{"compound": "Sn2Se3", "space_group": "R-3c", "system": "(10-11) facet, 5.8 Å film", "method": "HSE06", "theoretical energy gap [eV]": 0.98}
{"compound": "ZrSn3Se8", "space_group": "P2/m", "method": "HSE06+D3", "theoretical energy gap [eV]": 0.81}
{"compound": "anti-rutile Ti2N", "system": "(001) facet, 7.5 Å film", "method": "PBEsol", "theoretical energy gap [eV]": 0.00}
{"compound": "Sc3FeGa3Sn2", "space_group": "P-62m", "system": "(10-10) facet, 6.0 Å film", "method": "r2SCAN+rVV10", "theoretical energy gap [eV]": 0.00}